When aqueous-phase oxidation of the Ge-Ge bond of GeH2(GeH3)-GeH3 (Ge cluster model) by H2O2 + F⁻ (3 extra waters included explicitly, relative to the preassociated etchant at 1 M, single-step oxidation path) is calculated with ωB97M-V/SMD//B3LYP-D4 (remark: this method missed its lab check), the activation Gibbs energy ΔG‡ with respect to separated reactants, 2 Ge–O bonds forming as Ge–Ge and O–O bonds break, with H transfer, 25 °C is 167.5 kJ/mol.